DFT results

Sc4GeTe3 in Cmmm, Sb atom occupying a Ge lattice site, 1 out of 4 by PBEsol => substitution energy 0.03 eV
Ga4Mn in R-3m, Hf atom occupying a Mn lattice site, 1 out of 6 by HSE06 (remark: doubtful: it includes the strain energy of another functional's geometry) => substitution energy 0.58 eV
Hf4SSe6Te in P3m1, I substituting for Se (site 6 of 6), 1 in 24 by LDA (remark: doubtful: it includes the strain energy of another functional's geometry) => substitution energy -0.11 eV
CuAu4 in I4/mmm, Pd atom occupying an Au lattice site (next to 8 Au and 4 Cu), 1 out of 20 by vdW-DF3-opt1 (remark: doubtful: it includes the strain energy of another functional's geometry) => substitution energy -0.36 eV
Ba2CuO3 in Immm, Mo substituting for Cu, 1 in 5 by HSE06 (remark: doubtful: it includes the strain energy of another functional's geometry) => substitution energy -3.05 eV
Rb2MnF5 in P4/mmm, Pb substituting for Mn, 1 in 4 by PBEsol => substitution energy 2.07 eV
Ti2Ru in I4/mmm, V substituting for Ti, 1 in 18 by r2SCAN-L (remark: doubtful: it includes the strain energy of another functional's geometry) => substitution energy 0.21 eV
GaIn2Sc3N6 in P-3m1, P atom occupying a N lattice site (next to 3 Ga and 3 In), 1 out of 18 by r2SCAN => substitution energy 1.05 eV
Ga2Mo2C in P63/mmc, Pd atom occupying a Mo lattice site, 1 out of 16 by r2SCAN => substitution energy 0.55 eV
ordered Sn0.2Si0.8C in P3m1, Sb atom occupying a Si lattice site (site 1 of 4), 1 out of 16 by PBEsol => substitution energy 3.94 eV
Zr5P2Se4 in C2/m, Pb atom occupying a Zr lattice site (site 1 of 3), 1 out of 15 by mBEEF (remark: doubtful: it includes the strain energy of another functional's geometry) => substitution energy 3.36 eV
Al2CoRh2MnTi2 in P-4m2, Fe atom occupying a Co lattice site, 1 out of 4 by r2SCAN => substitution energy 0.64 eV